First-principles data

| Formula | Symmetry | Theory | Result |
|---|---|---|---|
| MnSnO<sub>4</sub> (manganese tin oxide) | #119 | r2SCAN+U | elastic modulus c<sub>11</sub> 342 GPa; elastic modulus c<sub>12</sub> 79.6 GPa; elastic modulus c<sub>13</sub> 113 GPa; elastic modulus c<sub>33</sub> 249 GPa; elastic modulus c<sub>44</sub> 39.4 GPa; elastic modulus c<sub>66</sub> 48.6 GPa |
| BaCuZn<sub>2</sub>F<sub>8</sub> (barium copper zinc fluoride) | #2 | r2SCAN meta-GGA | elastic modulus c<sub>11</sub> 60.6 GPa; elastic modulus c<sub>12</sub> 29.3 GPa; elastic modulus c<sub>13</sub> 37.9 GPa; elastic modulus c<sub>22</sub> 68.8 GPa; elastic modulus c<sub>23</sub> 36.5 GPa; elastic modulus c<sub>33</sub> 90.8 GPa |
| Nb<sub>2</sub>PtSe<sub>4</sub>S<sub>2</sub> | #12 | r2SCAN+rVV10 | elastic modulus c<sub>11</sub> 40.0 GPa; elastic modulus c<sub>12</sub> 12.2 GPa; elastic modulus c<sub>13</sub> 19.6 GPa; elastic modulus c<sub>22</sub> 150 GPa; elastic modulus c<sub>23</sub> 27.6 GPa; elastic modulus c<sub>33</sub> 150 GPa |
| LaGaBiSb (lanthanum gallium bismuth antimonide) | #20 | r2SCAN+rVV10 | elastic modulus c<sub>11</sub> 109 GPa; elastic modulus c<sub>12</sub> 29.5 GPa; elastic modulus c<sub>13</sub> 57.2 GPa; elastic modulus c<sub>22</sub> 105 GPa; elastic modulus c<sub>23</sub> 28.1 GPa; elastic modulus c<sub>33</sub> 113 GPa |
| MnAlSiO<sub>5</sub> | #58 | r2SCAN+U | elastic modulus c<sub>11</sub> 178 GPa; elastic modulus c<sub>12</sub> 84.6 GPa; elastic modulus c<sub>13</sub> 92.5 GPa; elastic modulus c<sub>22</sub> 224 GPa; elastic modulus c<sub>23</sub> 90.6 GPa; elastic modulus c<sub>33</sub> 313 GPa |
| double perovskite Sr<sub>2</sub>LuNbO<sub>6</sub> | - | r2SCAN meta-GGA | elastic modulus c<sub>44</sub> 87.3 GPa; elastic modulus c<sub>55</sub> 80.4 GPa; elastic modulus c<sub>66</sub> 91.3 GPa; elastic modulus c<sub>15</sub> -1.0 GPa; elastic modulus c<sub>25</sub> 4.4 GPa; elastic modulus c<sub>35</sub> -5.3 GPa |
| Sr-Pt-Cu-Ga compound SrPt<sub>2</sub>CuGa<sub>4</sub> | #166 | r2SCAN meta-GGA | elastic modulus c<sub>11</sub> 163 GPa; elastic modulus c<sub>12</sub> 88.1 GPa; elastic modulus c<sub>13</sub> 40.0 GPa; elastic modulus c<sub>33</sub> 108 GPa; elastic modulus c<sub>44</sub> 24.9 GPa; elastic modulus c<sub>14</sub> -24.6 GPa |
| AgAuF<sub>5</sub> (silver gold fluoride) | #2 | r2SCAN meta-GGA | elastic modulus c<sub>44</sub> 10.8 GPa; elastic modulus c<sub>55</sub> 11.3 GPa; elastic modulus c<sub>66</sub> 5.0 GPa; elastic modulus c<sub>14</sub> 0.8 GPa; elastic modulus c<sub>15</sub> -1.4 GPa; elastic modulus c<sub>16</sub> 1.3 GPa |
| LaSc2Ga3 | P4/mmm | r2SCAN meta-GGA | elastic modulus c<sub>11</sub> 93.1 GPa; elastic modulus c<sub>12</sub> 64.9 GPa; elastic modulus c<sub>13</sub> 58.0 GPa; elastic modulus c<sub>33</sub> 111 GPa; elastic modulus c<sub>44</sub> 61.4 GPa; elastic modulus c<sub>66</sub> 64.5 GPa |
| SrMgNi(PO<sub>4</sub>)<sub>2</sub> | #2 | r2SCAN+U | elastic modulus c<sub>45</sub> -0.5 GPa; elastic modulus c<sub>46</sub> -0.3 GPa; elastic modulus c<sub>56</sub> 7.4 GPa |
| La<sub>2</sub>Hf<sub>2</sub>O<sub>7</sub> (lanthanum hafnium oxide) | #36 | r2SCAN meta-GGA | elastic modulus c<sub>11</sub> 341 GPa; elastic modulus c<sub>12</sub> 72.3 GPa; elastic modulus c<sub>13</sub> 102 GPa; elastic modulus c<sub>22</sub> 142 GPa; elastic modulus c<sub>23</sub> 49.7 GPa; elastic modulus c<sub>33</sub> 203 GPa |
| RbCO<sub>2</sub>N<sub>5</sub> | #9 | r2SCAN meta-GGA | elastic modulus c<sub>11</sub> 30.4 GPa; elastic modulus c<sub>12</sub> 12.7 GPa; elastic modulus c<sub>13</sub> 10.4 GPa; elastic modulus c<sub>22</sub> 21.6 GPa; elastic modulus c<sub>23</sub> 11.7 GPa; elastic modulus c<sub>33</sub> 19.4 GPa |
| Fe-Pd-Au compound FePd<sub>8</sub>Au<sub>2</sub> | #12 | r2SCAN meta-GGA | elastic modulus c<sub>11</sub> 260 GPa; elastic modulus c<sub>12</sub> 160 GPa; elastic modulus c<sub>13</sub> 116 GPa; elastic modulus c<sub>22</sub> 213 GPa; elastic modulus c<sub>23</sub> 161 GPa; elastic modulus c<sub>33</sub> 258 GPa |
| Y-Rh-Al compound YRhAl<sub>4</sub> | #63 | r2SCAN meta-GGA | elastic modulus c<sub>44</sub> 51.9 GPa; elastic modulus c<sub>55</sub> 73.9 GPa; elastic modulus c<sub>66</sub> 57.6 GPa |
| Y<sub>2</sub>ScZrSb<sub>4</sub> (yttrium scandium zirconium antimonide) | #10 | r2SCAN+rVV10 | elastic modulus c<sub>11</sub> 132 GPa; elastic modulus c<sub>12</sub> 38.9 GPa; elastic modulus c<sub>13</sub> 56.0 GPa; elastic modulus c<sub>22</sub> 132 GPa; elastic modulus c<sub>23</sub> 55.6 GPa; elastic modulus c<sub>33</sub> 116 GPa |
| TmCoSi<sub>2</sub> (thulium cobalt silicide) | #63 | r2SCAN meta-GGA | elastic modulus c<sub>44</sub> 81.3 GPa; elastic modulus c<sub>55</sub> 51.7 GPa; elastic modulus c<sub>66</sub> 65.2 GPa |